[r2SCAN] La3Ni3Ga (Cmcm, orthorhombic): partial DOS of La 5d states at E_F per eV and La atom = 0.87, partial DOS of La 4f states at E_F per eV and La atom = 0.093, partial DOS of Ni 3d states at E_F per eV and Ni atom = 0.52, partial DOS of Ga 4s states at E_F per eV and Ga atom = 0.028, partial DOS of Ga 4p states at E_F per eV and Ga atom = 0.79
[r2SCAN] CaMg6Ag4 (P-6m2): width of the hyperbolic region = 0.00 eV, interband ε_2 averaged over 800–2500 nm = 50
[r2SCAN] BeAlB (F-43m, cubic): G = 142 GPa, Young's modulus of elasticity = 322 GPa, Poisson ratio (ν) = 0.13, density = 2.56 g/cm3, bulk modulus = 146 GPa, A_U = 0.24
[r2SCAN+U] NaAlNpO5 (C2/c, monoclinic): energy above the convex hull = 82 meV atom⁻¹, density = 5.48 g/cm3